DFT results

(01-12) Gd2(C3H2O6)3·6H2O surface [R32], terminated by O (out of HO) over H (out of HO) and CHO, from the bulk band edges
functional: r2SCAN+rVV10
conduction band minimum below the vacuum level: 2.6 eV

(1 0 0) SrCu2S2 surface [Pnma], terminated by half a plane of Sr over S, from the bulk band edges
functional: DFT-r2SCAN
conduction band minimum below the vacuum level: 2.2 eV

(1 0 5) Ba4Hf3O10 surface [I4/mmm], terminated by half a plane of Ba2O over O, from the bulk band edges
functional: DFT-r2SCAN
conduction band minimum below the vacuum level: 0.2 eV

(1 0 1) Ba2ZnSe3 surface [Pnma], terminated by Ba over 2 Se and Se, from the bulk band edges
functional: r2SCAN+rVV10
conduction band minimum below the vacuum level: 1.5 eV

Mg3N2 [Ia-3], (110) surface, ending in Mg3N over 2 N, from the bulk band edges
functional: DFT-r2SCAN
conduction band minimum below the vacuum level: 2.4 eV

(0001) W2MoSe6 surface [P3m1], terminated by Se over W, Se and Se, from the bulk band edges
functional: DFT-HSE06
conduction band minimum below the vacuum level: 3.8 eV

FeAlO(PO4) [P21/c], (010) surface, ending in O over AlO2, from the bulk band edges
functional: DFT-HSE06
conduction band minimum below the vacuum level: 3.2 eV

(0 0 1) Cs3NpO2Cl4 surface [C2/c], terminated by half a plane of Cs over CsOCl, from the bulk band edges
functional: r2SCAN+rVV10
conduction band minimum below the vacuum level: 2.0 eV

Pb2HgCrO6 [P-1], (010) surface, ending in O over O and CrO, from the bulk band edges
functional: r2SCAN+rVV10
conduction band minimum below the vacuum level: 4.5 eV

Ag2Ga2TeSe3 [C2], (110) surface, ending in Ag over Se, from the bulk band edges
functional: r2SCAN+rVV10
conduction band minimum below the vacuum level: 4.4 eV

(1 1 0) In2IrO6 surface [P42/mnm], terminated by O over 2 O, from the bulk band edges
functional: DFT-HSE06
conduction band minimum below the vacuum level: 6.4 eV

(1 1 0) Mg4B6O13 surface [I-43m], terminated by half a plane of B over 2 O, from the bulk band edges
functional: DFT-r2SCAN
conduction band minimum below the vacuum level: 2.2 eV

(-1 1 1) C13H10CdFNO5 surface [P-1], terminated by O (out of C2O2) over CHO (out of C2H5O2F), CH4OF (out of C2H5O2F), C2O (out of C2O2) and 2 C, from the bulk band edges
functional: r2SCAN+rVV10
conduction band minimum below the vacuum level: 3.7 eV

Na2BaMg(PO4)2 [P-3], (01-12) surface, ending in O over NaO, from the bulk band edges
functional: DFT-r2SCAN
conduction band minimum below the vacuum level: 0.9 eV

(0 0 1) Hf7ZrO16 surface [P-1], terminated by 2 O over 2 Hf, 2 O, 2 O, 2 Hf, 2 O, 2 O and 2 Hf, from the bulk band edges
functional: DFT-r2SCAN
conduction band minimum below the vacuum level: 2.4 eV

(10-11) NaLa6OsI12 surface [R-3], terminated by half a plane of Na over I, from the bulk band edges
functional: r2SCAN+rVV10
conduction band minimum below the vacuum level: 3.2 eV